| crystal | space group | functional | remark | theoretical band gap [eV] | observed |
|---|---|---|---|---|---|
| Hf8Sn | I4/mmm | r2SCAN | - | 0.0 | - |
| BaSnP2O8 | P-3, #147 | HSE06 | - | 6.0 | BaSnP2O8 (C2/m): optical gap = 3.65 eV (UV absorption edge, UV-Vis absorption) |
| La2BiO5 | P21/c | HSE06 | - | 0.0 | - |
| C10H5Ag2N3O4 | Cc | HSE06 | - | 3.2 | - |
| KLiPtBr6 (potassium lithium platinum bromide) | P312, #149 | HSE06 | - | 2.7 | - |
| C16H22N8NiO10 | P-1, #2 | HSE06 | - | 4.1 | - |
| CaAuScSe3 (calcium gold scandium selenide) | P2_1/m, #11 | HSE06 | - | 0.2 | - |
| K2Sm2PaSe6 (potassium samarium protactinium selenide) | C2/m, #12 | HSE06 | 4f levels left out | 2.0 | - |
| disodium thiosulfate | P2_1/c, #14 | HSE06 | - | 5.7 | - |
| Ti2In | Cmcm | r2SCAN | - | 0.0 | - |
| TlCo2SnCl8 (thallium cobalt tin chloride) | R-3, #148 | r²SCAN+U+rVV10 | - | 0.3 | - |
| Be4H7F | Pmn2_1, #31 | HSE06 | - | 7.2 | - |
| Ca3Cu2Sn2P4 (calcium copper tin phosphide) | P-3m1, #164 | r²SCAN+rVV10 | - | 0.0 | - |
| CsBeCrTe3 | Cmcm | HSE06 | - | 0.0 | - |
| Cs3WH8 (cesium tungsten hydride) | I-42m, #121 | r2SCAN | - | 1.7 | - |
| Rb3In3RuO8 (rubidium indium ruthenium oxide) | R-3m, #166 | HSE06 | - | 2.0 | - |